r2SCAN+rVV10 gives orthorhombic TcVS₄ (space group No. 57) a formation energy of -0.96 eV/atom.
r2SCAN gives tetragonal AlGaSb₂ (space group No. 115) a calculated least direct gap of 0.88 eV.
PBEsol gives the (211) surface of Mg3GaO (space group Pm-3m) a work function of 3.57 eV.
r2SCAN+rVV10 predicts that trigonal Po₂Te₃ (space group No. 152) has a volume of 35.4 Å³/atom.
r2SCAN, of the electrons alone, at long wavelengths predicts that rhombohedral Nb₇HfBaK₇O₂₄ (space group No. 160) has a birefringence of 0.061 and a refractive index of 2.185.
r2SCAN+rVV10 predicts that La3YSb4Te4 (space group Pmm2) has a magnetic moment of 0.00 μB/atom.
r2SCAN+rVV10 predicts that orthorhombic HgMgSb₄ (space group No. 22) has a volume of 31.3 Å³/atom.
r2SCANh, of the electrons alone, at long wavelengths gives monoclinic Zn₃Te₂S (space group No. 9) a birefringence of 0.011 and a refractive index of 2.603.